First-principles data

1. AgZn2AlO4 [No. 121]: r²SCAN electron density of states mass 0.27 m_e, effective density of conduction states at 300 K 3.6e+18 per cm³, distance to the next conduction band 4.50 eV, hole mass 2.7 m_e, hole density of states mass 7.0 m_e, effective density of valence states at 300 K 4.7e+20 per cm³
2. Rb5Hg2F12 [C2/m]: r²SCAN nearest neighbours (F–F) 1.96 Å, nearest neighbours (Hg–F) 2.09 Å, nearest neighbours (Rb–F) 2.62 Å
3. LiBaClF2 [No. 63]: r²SCAN electrons per atom (filled shells, Ba 5p) 5.9, band centre from the valence band top (filled shells, Ba 5p) -9.35 eV, electrons per atom (filled shells, Cl 3p) 5.8, band centre from the valence band top (filled shells, Cl 3p) -0.60 eV, electrons per atom (filled shells, F 2p) 5.8, band centre from the valence band top (filled shells, F 2p) -2.05 eV
4. Cs2Yb2AsP [No. 99]: r²SCAN+rVV10 band centre from the Fermi level (filled shells, As 4s) -10.61 eV, electrons per atom (filled shells, As 4p) 4.2, band centre from the Fermi level (filled shells, As 4p) -2.52 eV, electrons per atom (filled shells, P 3p) 4.2, band centre from the Fermi level (filled shells, P 3p) -2.62 eV